DFT results

According to PBEsol ΔSCF on r2SCAN+rVV10 geometries, a Cl atom (in Cl2Hf; bonded to Hf) of the adsorbed product of the step O-H* + O-HfCl3* → (O)2HfCl2* + HCl (earlier: HfCl4 binds at O-H and loses Cl as HCl) on OH-terminated m-ZrO2(-111) (4.5 bridging OH nm⁻²) (coverage 0.75 × 10¹⁴ cm⁻²) (remark: not checked against measurements; the product may have lower forms) has a chemical shift ΔE_b of the chlorine 2p3/2 binding energy relative to chlorine bonded to hafnium in HfCl4 vapour of -3.31 eV.

At the PBEsol ΔSCF on r2SCAN+rVV10 geometries level, a Cl atom (bonded to Cl, and to O and Hf of the surface) of intact adsorbed Cl2 on bare, unpassivated (001) surface of the monoclinic polymorph of HfO2 (coverage 0.95 × 10¹⁴ cm⁻²) (remark: not checked against measurements; the surface is metastable, as it has a lower form; partly dissociated, with a bond stretched by over 18%; at best metastable, as a reacted form is lower; a bond of the surface opens; less sure, as electrons probably drifted into a level that the hole pulls down) shows a Cl 2p3/2 BE shift (reference: Cl attached to Cl in Cl2 vapor) of -1.44 eV.

At the r2SCAN ΔSCF on r2SCAN+rVV10 geometries level, a Cl atom (bonded to Si) of intact adsorbed SiCl2 on bare Ir(111) surface (coverage 0.98 × 10¹⁴ cm⁻²) (remark: not checked against measurements; at best metastable, as a reacted form is lower) shows a BE(Cl 2p3/2) + Φ(adsorbate-free surface) − BE(Cl 2p3/2, Cl bonded to Si in SiCl2 gas) of -1.69 eV, a Cl 2p3/2 BE shift, initial-state part (adsorbate-free surface WF added, reference: Cl bonded to Si in gas-phase SiCl2) of 0.44 eV and an electronic relaxation part of the work-function-corrected chlorine 2p3/2 XPS shift vs. Cl attached to Si in SiCl2 vapour (Φ of the adsorbate-free surface added) of -2.13 eV.

At the r2SCAN ΔSCF on r2SCAN+rVV10 geometries level, a Cl atom (in Cl3Ti; bonded to Ti, and to Ti of the surface) of the adsorbed product of the step O-H* + TiCl4 → O-TiCl3* + HCl on hydroxylated anatase TiO2(001) slab with 4.7 terminally bound OH per nm² of surface (coverage 0.78 × 10¹⁴ cm⁻²) (remark: not checked against measurements; the real surface's full reconstruction is left out; the product may have lower forms) shows a chemical shift ΔE_b of the chlorine 2p3/2 binding energy relative to chlorine bonded to titanium in TiCl4 vapour of -2.05 eV and an initial-state contribution to the chlorine 2p3/2 chemical shift from chlorine bonded to titanium in TiCl4 vapour of -0.73 eV.

According to PBEsol ΔSCF on r2SCAN+rVV10 geometries, a Cl atom (in Cl3W; bonded to W, and to Rh of the surface) of the adsorbed product of the step WCl4* → WCl3* + Cl* (earlier: WCl5 dissociates at its bond to Cl) on bare Rh(111) surface (coverage 1.01 × 10¹⁴ cm⁻²) (remark: not checked against measurements; the product may have lower forms) has a BE(Cl 2p3/2) + Φ(adsorbate-free surface) − BE(Cl 2p3/2, Cl bonded to H in HCl gas) of -3.25 eV.

According to r2SCAN ΔSCF on r2SCAN+rVV10 geometries, a Cl atom (bonded to Hf; accepting an H bond from O; one of 3 alike) of intact adsorbed HfCl4 on amorphous Ta2O5 bearing 4.7 OH groups per square nanometer (coverage 0.79 × 10¹⁴ cm⁻²) (remark: not checked against measurements; one small patch, and a learned potential made the glass; the surface is metastable, as it has a lower form) has a chemical shift ΔE_b of the chlorine 2p3/2 binding energy relative to chlorine bonded to hafnium in HfCl4 vapour of -3.06 eV, an initial-state contribution to the chlorine 2p3/2 chemical shift from chlorine bonded to hafnium in HfCl4 vapour of -1.88 eV and a final-state contribution to the Cl 2p3/2 core-level shift relative to Cl bonded to Hf in gas-phase HfCl4 of -1.18 eV.

According to HSE06 ΔSCF on r2SCAN+rVV10 geometries, a Cl atom (bonded to B; Cl-B 1.90 Å; one of 2 alike) of intact adsorbed BCl3 on bare GaAs(110) (coverage 0.74 per nm²) (remark: not checked against measurements) has a chemical shift ΔE_b of the chlorine 2p3/2 binding energy relative to chlorine bonded to boron in BCl3 vapour of -2.66 eV.

According to PBEsol ΔSCF on r2SCAN+rVV10 geometries, a Cl atom (in Cl3Si; bonded to Si; accepting 2 H bonds from N; one of 3 alike) of the adsorbed product of the step N-H* + SiCl4 → N-SiCl3* + HCl on (111) face of TiN with NH filling all positions of the missing next nitrogen layer (coverage 1.08 × 10¹⁴ cm⁻²) (remark: not checked against measurements; an idealized termination; the product may have lower forms) has a BE(Cl 2p3/2) + Φ(adsorbate-free surface) − BE(Cl 2p3/2, Cl bonded to Si in SiCl4 gas) of -3.72 eV.